- α-cristobalite SiO2(101) with 4.9 single silanols per nm², gain peak (mostly the bend of OH bonded to Si) in the infrared difference spectrum (after less before, reacting groups only, field normal to the surface, 20 cm-1 line width) of the step O-H* + Hf(OEt)4 → O-Hf(OEt)3* + EtOH, 1.6 nm² cell: r2SCAN+rVV10 (remark: such values missed their lab check in r2SCAN+rVV10; the product may have lower forms) harmonic wavenumber 1141 cm-1